Computed values

H-decorated O vacancy near the interface of amorphous Al2O3 on amorphous SiO2, d_int = 0.6 Å (in a-Al2O3, from interface #1) by TASK (remark: one site in one model; a metastable level in HSE06; the glass itself may hold the carrier; includes a wider rearrangement of the stack; the same calculation in HSE06 missed its lab check) → +1/0 trap level above the valence band edge of amorphous Al2O3 5.48 eV